Calculated properties

Within HSE06 (partly with r2SCAN force constants) + T-matrix and Boltzmann transport, Be at the Si position (Be_Si) in 3C-SiC (charge -2, no free-carrier scattering, 1e20 defects/cm³) (remark: the same calculation in r2SCAN missed its lab check on dopants that give free carriers; the defect's scattering is probably a little low; the change in the bonds probably reaches beyond the atoms calculated) is found to have a 300 K lattice thermal conductivity with phonon MFPs boundary-limited to 20 nm of 34.5 W/m-K, a 300 K lattice thermal conductivity with phonon MFPs boundary-limited to 100 nm of 93.3 W/m-K and a 300 K lattice thermal conductivity with phonon MFPs boundary-limited to 1000 nm of 215 W/m-K.